DFT results

We ran rev-vdW-DF2 on the conversion of adsorbed MoO2Cl2 and adsorbed boron into adsorbed MoO2Cl and adsorbed BCl on Mo(110) (remark: this method missed its lab check) and found that its activation energy Ea (reference: reactants adsorbed separately) is 0.93 eV.
We ran RPBE//rev-vdW-DF2 on the conversion of adsorbed CH3C(CH)CHC(CH3)CH2O and adsorbed oxygen into adsorbed CH3C(C)CHC(CH3)CH2O and adsorbed OH on Ru(10-11) and found that its activation energy Ea (reference: reactants adsorbed separately) is 1.26 eV.
When the reaction Rh(EtCp)(chd)* + O* → Rh(chd)* + cyclo[C(CH2CH3)(O)CHCHCHCH]* on Rh(211) (chd: 1,3-cyclohexadiene) is calculated with optB88-vdW//rev-vdW-DF2 (remark: the same calculation in rev-vdW-DF2 missed its lab check; a much lower path may exist; only an estimate, as no saddle converged), the activation energy Ea (reference: reactants adsorbed separately) is 2.44 eV.
We ran rev-vdW-DF2 on the surface reaction Al(CH3CH(CH2)CH3)3Cl(ads) + RuCl(CO)3(ads) → Al(CH3CH(CH2)CH3)2Cl(ads) + Ru(CH3CH(CH2)CH3)Cl(CO)3(ads) on RuAl(100) with Al termination (remark: this method missed its lab check; a much lower path may exist) and found that its activation energy Ea (reference: reactants adsorbed separately) is 1.99 eV.
When the reaction CH3CH(CH3)NC* + O* → CH3CH(CH2)NC* + OH* on Ni(111) is calculated with r2SCAN+rVV10//rev-vdW-DF2 (remark: the same calculation in rev-vdW-DF2 missed its lab check), the activation energy Ea (reference: reactants adsorbed separately) is 1.40 eV.
When the reaction TiBr4* + Si* → TiBr3* + SiBr* on Si-terminated TiSi(210) (axes b < c < a) is calculated with optB88-vdW//rev-vdW-DF2 (remark: the same calculation in rev-vdW-DF2 missed its lab check), the activation energy Ea (reference: reactants adsorbed separately) is 0.55 eV.
We ran optB88-vdW//rev-vdW-DF2 on the conversion of adsorbed CCH2CH2C and adsorbed oxygen into adsorbed CCH2CHC and adsorbed OH on Ir(111) (remark: the same calculation in rev-vdW-DF2 missed its lab check) and found that its activation energy Ea (reference: reactants adsorbed separately) is 1.72 eV.
We ran r2SCAN+rVV10//rev-vdW-DF2 on the reaction Ni(Me-amd)2* + H* → Ni(Me-amd)* + HMe-amd* on Ni/Si-terminated NiSi(111) (HMe-amd: N,N'-dimethylacetamidine, Me-amd: N,N'-dimethylacetamidinate) (remark: the same calculation in rev-vdW-DF2 missed its lab check) and found that its activation energy Ea (reference: reactants adsorbed separately) is 1.92 eV.